Simulation summary

compound; case; functional; remark; ZPE correction to E_D [eV]
an extra F atom in amorphous WN; mean over cells; r2SCAN; "not checked against measurements; a cell of the glass isn't fully settled; the settled glass's own saddles weren't calculated, which makes the barrier unsure; a most stable site has a host atom moved to another place, and a lower one may have been missed; a learned potential made the glass"; -0.01